Computed values

1. C-type yttrium sesquioxide, germanium on the yttrium site (Ge(Y)), charge state +1, at the Y site coordinated by 6 O at 2.25–2.33 Å: r2SCAN (remark: such values missed their lab check, which had only other elements) Y 3d ΔBE (initial state, defective minus perfect crystal, 2-atom average at 3.6 Å from the defect center) 0.12 eV, initial-state Y 3d core-level binding energy shift relative to the pristine crystal, averaged over 2 atoms at 3.7 Å from the defect center (lower value of 2 inequivalent site types at that distance) 0.23 eV, mean Y 3d BE shift vs. defect-free bulk in the initial-state approximation (2 atoms 3.7 Å from the defect centre, higher-valued of 2 groups at this distance) 0.37 eV, Y 3d ΔBE (initial state, defective minus perfect crystal, 4-atom average at 3.8 Å from the defect center) 0.40 eV, Y 3d ΔBE (initial state, defective minus perfect crystal, 2-atom average at 4.0 Å from the defect center) 0.59 eV